Simulation summary

crystal, case, theory, remark, result
a-SiO₂ (4.1 Si-CH₃/nm²), "reaction RuO4 → RuO4 (which only trades O with the surface, and is left with no bond to it), 1.45 nm² supercell", HSE06-D3(BJ)//r2SCAN+rVV10, "r2SCAN+rVV10 missed its lab check on barriers; a lower path may exist; a lower, reacted state exists; may include the release of crowding strain; one patch of a glass that a learned potential made; the saddle may be that of another motion; the slab may have a lower form", activation barrier (from the adsorbed state) 2.70 eV
otherwise clean Ge(001)-2×1 with in-plane strain ε∥ = −3.0%, "reaction Cl* + H* → HCl(g) (recombinative desorption) at neighbouring atoms of two dimers in one row (Ge-Cl and Ge-H), 2.41 nm² surface cell", r2SCAN+rVV10, "this method missed its lab check on barriers; a state with two lone dangling bonds may have a lower, spin-polarized form", "activation barrier 1.29 eV; reverse barrier (from the adsorbed products) 0.00 eV; overall barrier (largest rise from any state to a later one, desorption included) 1.72 eV"
Si(110):H with one Si–H bond per top-layer atom, "reaction Si-H* + Si2H6 → Si-SiH2(SiH3)* + H2, 1.25 nm² supercell", ωB97M-V//r2SCAN+rVV10, r2SCAN+rVV10 missed its lab check on barriers, activation barrier (from the adsorbed state) 2.90 eV; transition-state energy (relative to the separated reactants) 2.60 eV
clean β-Si₃N₄(0001) surface, "etch step HBr(g) → Br (on 1 Si) + H (on 1 N) (HBr splitting its H-Br bond, starting over Si and N), 1.50 nm² surface cell", r2SCAN+rVV10, "not checked against measurements; no saddle was found; the barrier from the intact adsorbed state is unknown; the surface is metastable, as it has a lower form", activation barrier (from the start of the path) 0.00 eV
amorphous HfO₂ with no terminating surface groups, "reaction HfCl4 → HfCl3* + Cl*, 1.19 nm² supercell", rev-vdW-DF2//r2SCAN+rVV10, r2SCAN+rVV10 missed its lab check on barriers; an unconfirmed saddle; one patch of a glass that a learned potential made; other bonds change too; the adsorbed molecule has a nearly broken bond, activation barrier (from the adsorbed state) 0.03 eV
amorphous Al₂O₃ with 7.2 OH/nm², "reaction PhPO3H2 → C6H6O3P* + H* (by O-H scission; PhPO3H2 = phenylphosphonic acid), 1.11 nm² supercell", optB88-vdW//r2SCAN+rVV10, r2SCAN+rVV10 missed its lab check on barriers; a lower path may exist; includes a surface proton's move; one patch of a glass that a learned potential made; other bonds change too; the slab has a lower form, activation barrier (from the adsorbed state) 0.85 eV
Cl/Si(001)-(2×1), "reaction Ge2H6(g) + Cl* → GeH3* + GeH3Cl(g) (exchange with a surface group; the two bonds swap partners) at a surface Ge atom next to Ge, 2.36 nm² surface cell", r2SCAN+rVV10, not checked against measurements, activation barrier (from the adsorbed state) 2.14 eV; transition-state energy (relative to the separated reactants) 1.91 eV; reverse barrier (from the adsorbed products) 2.14 eV